Calculated properties

BaY₅Bi₆ (C2/m) was studied in r2SCAN+rVV10, where its formation energy equals -1.08 eV/atom. Within r2SCAN, HfCo2Zn (Fm-3m) is found to have a sizes of spin moments (with spin-orbit coupling, Co) of 1.17 μB. Within r2SCAN with spin–orbit coupling, Ac2CdN2Br2 (C2/m) is found to have a valence spin splitting of 0.00 meV, a valence spin splitting coefficient α of 0.00 eV Å, a conduction spin splitting of 0.00 meV and a conduction spin splitting coefficient α of 0.00 eV Å. Cu4Mo5O17 (P-1) was studied in r2SCAN, where its gap slope with pressure equals -19.7 meV/GPa, its calculated gap slope with log volume equals 1.64 eV and its hydrostatic bulk modulus equals 82.9 GPa. Ba(NH₃)(BH₄)₂ (Pnma) was studied in r2SCAN, where its formation energy equals -0.45 eV/atom. TiTa5W6 (Immm) was studied in r2SCAN, where its states at Fermi level with spin-orbit coupling equals 0.91 per eV per atom and its cohesive energy with spin-orbit coupling equals 7.37 eV/atom. ZnUF₆ (C2/m) was studied in r2SCAN+U, where its other spins edge below the valence band top equals 2.81 eV and its other spins edge above the conduction band bottom equals 0.77 eV. Ba₂SrTi₃O₉ (Cmm2) was studied in r2SCAN, where its field gradient Vzz (Ba) equals 1.14 ×10²¹ V/m², its field gradient's asymmetry (Ba) equals 0.09, its quadrupole coupling size (Ba) equals 6.50 MHz, its highest NQR line (Ba) equals 3.25 MHz, its field gradient Vzz (Sr) equals 1.04 ×10²¹ V/m² and its field gradient's asymmetry (Sr) equals 0.67. Within r2SCAN+rVV10, Cs₂ZnZrS₄ (Fddd) is found to have a mean Bader basin volume (Cs) of 39.8 Å³, a mean Bader basin volume (Zn) of 13.5 Å³, a mean Bader basin volume (Zr) of 14.5 Å³ and a mean Bader basin volume (S) of 36.9 Å³. YMoN₃ (P2₁/m) was studied in r2SCAN, where its elastic constant (C46) equals -7.8 GPa. CsHgAsS₃ (P2₁/c) was studied in r2SCAN+rVV10, where its field gradient Vzz (Cs) equals -3.42 ×10²¹ V/m², its field gradient's asymmetry (Cs) equals 0.85, its quadrupole coupling size (Cs) equals 0.284 MHz, its highest NQR line (Cs) equals 0.056 MHz, its field gradient Vzz (As) equals -19.6 ×10²¹ V/m² and its field gradient's asymmetry (As) equals 0.32. YCuSn (P6₃mc) was studied in r2SCAN, where its mean interband ε2 from 800 to 2500 nm equals 12. UBr2Cl (Cmcm) was studied in r2SCAN+rVV10, where its hole mass within layers equals 1.4 m_e, its hole density of states mass equals 5.0 m_e, its effective density of valence states at 300 K equals 2.8e+20 per cm³, its distance to the next valence band of its spin equals 0.00 eV and its distance to the valence top of the other spin equals 2.74 eV. Ir₃Sn₂Ge₂ (C2/m) was studied in r2SCAN, where its unscreened plasma energy of free electrons equals 4.49 eV, its least unscreened plasma energy over polarisations equals 3.09 eV, its lowest plasmon equals 18.17 eV, its sunlight absorbed by an opaque piece equals 43 %, its daylight through a 10 nm film equals 29 % and its width of hyperbolic range equals 0.00 eV. Ca₃Ga₄Ge₂ (C2/m) was studied in r2SCAN, where its shear modulus equals 42.5 GPa, its Young's modulus equals 101 GPa, its Poisson ratio equals 0.19, its density equals 4.47 g/cm³, its hydrostatic bulk modulus equals 51.3 GPa and its universal anisotropy index equals 0.59. Ho₃Co₂Ge₄ (C2/m) was studied in r2SCAN (remark: metallic, and in good metals electrons carry most of the heat), where its bulk over shear modulus equals 1.64, its longitudinal sound speed equals 4.51 km/s, its transverse sound speed equals 2.61 km/s, its mean sound speed equals 2.90 km/s, its Debye temperature equals 327 K and its minimum lattice thermal conductivity equals 0.78 W/(m K). CaMg₂WO₆ (R3) was studied in r2SCAN shifted to the HSE06 gap, where its refractive index at long wavelengths equals 1.97, its electronic permittivity equals 3.88, its refractive index at 589 nm equals 2.02, its birefringence at long wavelengths equals 0.027, its birefringence at 589 nm equals 0.029 and its Abbe number equals 29. Within r2SCAN, K₂Ac₂Hf₃O₁₀ (I4/mmm) is found to have a field gradient Vzz (K) of 0.36 ×10²¹ V/m², a field gradient's asymmetry (K) of 0.00, a quadrupole coupling size (K) of 0.526 MHz, a highest NQR line (K) of 0.263 MHz, a field gradient Vzz (Ac) of 6.99 ×10²¹ V/m² and a field gradient's asymmetry (Ac) of 0.00. Within r2SCAN, NiPd3Si4 (P21/m) is found to have a resistivity times mean free path along worst axis of 19.3 ×10⁻¹⁶ Ω m². K₂PaNp₂Se₆ (C2/m) was studied in HSE06, where its calculated least direct gap equals 2.12 eV. Within r2SCAN, NaPb₂NpO₆ (P2₁/c) is found to have an electron density of states mass of 25 m_e, an effective density of conduction states at 300 K of 3.1e+21 per cm³, a distance to the next conduction band of 0.00 eV, a hole mass of 2.3 m_e, a hole density of states mass of 6.1 m_e and an effective density of valence states at 300 K of 3.7e+20 per cm³. Within r2SCAN+U shifted to the HSE06 gap, SrCrP2O7 (P21/c) is found to have an onset of direct absorption at 1 per μm of 5.68 eV, a calculated onset above band gap of 1.13 eV, an onset of direct absorption at 10 per μm of 7.51 eV, a direct absorption at 589 nm of 0.00 per μm and an efficiency of an ideal solar cell 0.5 μm thick by direct absorption of 0.0 %. Y2Rh3Zn (R-3m) was studied in r2SCAN, where its electrons per atom (filled shells, Y 4d) equals 2.1, its band centre from the Fermi level (filled shells, Y 4d) equals -2.41 eV, its electrons per atom (filled shells, Rh 4d) equals 8.5, its band centre from the Fermi level (filled shells, Rh 4d) equals -2.29 eV, its electrons per atom (filled shells, Zn 3d) equals 9.9 and its band centre from the Fermi level (filled shells, Zn 3d) equals -7.09 eV. Sn₄GeTe₄Se (R3m) was studied in r2SCAN shifted to the HSE06 gap with spin–orbit coupling, where its refractive index at long wavelengths equals 6.51, its electronic permittivity equals 42.4, its refractive index at 589 nm equals 5.18, its birefringence at long wavelengths equals 0.433, its birefringence at 589 nm equals 0.598 and its onset of direct absorption at 1 per μm equals 0.30 eV.